Simulation summary

Within DFT-HSE06, an O vacancy close to the interface between SiO₂ and 4H-SiC(112̄0) (z = 1.7 Å into a-SiO₂ (z = 0 at interface 2), bonding neighbors: 2 Si) (remark: one site in one model; a metastable level; the defect moves or rebonds away from this site; this method missed its lab check; includes rebonding) is found to have an optical transition level for charge +1 → 0 above E_V of 4H-SiC of 2.91 eV, a Franck-Condon shift in the final state of the +1 → 0 charge transition of 1.87 eV and a ΔQ (+1/0) of 7.8 amu^½ Å.